{"compound": "alpha-Al2O3", "space_group": "R-3c, rhombohedral", "system": "Cu–N defect pair (Cu_i–N_O), +3 charge state, S = 3/2, symmetry close to C1", "method": "HSE06", "net spin on all the Al atoms [electrons]": 0.02, "net spin on all the Cu atoms [electrons]": 0.94, "net spin on all the N atoms [electrons]": 1.06, "net spin on all the O atoms [electrons]": 0.97}
{"compound": "wurtzite AlN", "space_group": "P63mc, hexagonal", "system": "Mn on the Al site (Mn_Al), S = 5/2 center, net charge -1, symmetry ~C3v", "method": "DD-PBE0 on HSE06 geometries", "net spin on all the Al atoms [electrons]": 0.13, "net spin on all the Mn atoms [electrons]": 4.52, "net spin on all the N atoms [electrons]": 0.35}